First-principles data

With DFT-r2SCAN, we obtain for V3PN (space group Cmcm) a ρ of 5.99 g/cc, a formation energy with respect to competing phases of 17 meV atom⁻¹, a cohesive energy of 5.49 eV atom⁻¹ and a D(EF) of 0.63 per eV per atom. Calculations on Sb3Te2S8 (space group C2/m, monoclinic) with r2SCAN+rVV10 yield a ρ of 4.22 g/cc, a formation energy with respect to competing phases of 124 meV atom⁻¹, a cohesive energy of 2.98 eV atom⁻¹ and a D(EF) of 0.16 per eV per atom. Calculations on alpha-Sr2CrO4 (space group I4/mmm) with DFT-r2SCAN yield a ρ of 5.38 g/cc, a formation energy with respect to competing phases of -8 meV atom⁻¹, a cohesive energy of 5.44 eV atom⁻¹ and a D(EF) of 0.22 per eV per atom. With DFT-r2SCAN, we obtain for Ag2IrO4 (space group C2/m, monoclinic) a ρ of 8.80 g/cc, a formation energy with respect to competing phases of 2 meV atom⁻¹, a cohesive energy of 3.96 eV atom⁻¹ and a D(EF) of 0.44 per eV per atom. With DFT-HSE06, we obtain for LiDyW2O8 (space group P2/c, monoclinic) a ρ of 7.52 g/cc and a formation energy with respect to competing phases of -3 meV atom⁻¹. Calculations on Ir3S8 (space group R-3, rhombohedral) with DFT-r2SCAN yield a ρ of 7.53 g/cc, a formation energy with respect to competing phases of -13 meV atom⁻¹ and a cohesive energy of 4.53 eV atom⁻¹. With DFT-PBEsol, we obtain for Ca5GeSi2 (space group I4/mcm, tetragonal) a ρ of 2.61 g/cc, a formation energy with respect to competing phases of -6 meV atom⁻¹ and a D(EF) of 0.45 per eV per atom. With rev-vdW-DF2, we obtain for Al2Te5 (space group C2/m, monoclinic) a ρ of 5.11 g/cc and a formation energy with respect to competing phases of -12 meV atom⁻¹.